Crystal; Space group; Method; DOS effective mass m_d* of the conduction band [m₀]; Conduction band effective density of states N_c at 300 K [cm⁻³]; Energy distance from the lowest conduction band to the next [eV]; Hole effective mass [m₀]; Effective hole mass for density of states calculations [m₀]; Effective valence band density of states (300 K) [cm⁻³]
ordered Sr0.25Ca0.75Se; #65; r²SCAN+rVV10; 0.85; 2e+19; 0.01; 0.77; 1.3; 3.9e+19